Computed values

Formula; Symmetry; Case; Functional; Remark; Result
H-terminated Si(100)-(2×1), one H per dimer atom; -; "etch step H2O2(g) → H2O (near the surface, with no covalent bond to it) + O (on the site's own Si and its neighbour Si), with the surface's Si-Si parted (the first reaction of H2O2 near the Si-Si back bond of (*O)(*Si)(*SiH)SiH; O inserted in one of its back bonds), 1.18 nm² cell"; transition-state theory on r2SCAN+rVV10; "this method missed its lab check on barriers; another bond may react more easily"; "log10 of the gas-surface reaction rate per open site in s⁻¹ at 1 Torr and 25 °C, gas phase as the initial state -0.7; log10 of the gas-surface reaction rate per open site in s⁻¹ at 1 Torr and 250 °C, gas phase as the initial state 0.5; log10 of the gas-surface reaction rate per open site in s⁻¹ at 1 Torr and 600 °C, gas phase as the initial state 1.4; log10 of the surface reaction rate constant in s⁻¹ at 25 °C, from the adsorbed state 4.2; log10 of the surface reaction rate constant in s⁻¹ at 250 °C, from the adsorbed state 7.7; log10 of the surface reaction rate constant in s⁻¹ at 600 °C, from the adsorbed state 9.6"
4H-SiC; P63mc; N on C's site next to O on C's site, 4H polytype, charge +1, on the C site with 4 Si at 1.89 Å, atom: O with 3 Si at 1.79 to 1.83 Å, part of the defect; PBEsol ΔSCF on r2SCAN geometries; such values missed their lab check; O 1s core-level binding energy shift relative to substitutional O on the C site in charge state +2 -1.05 eV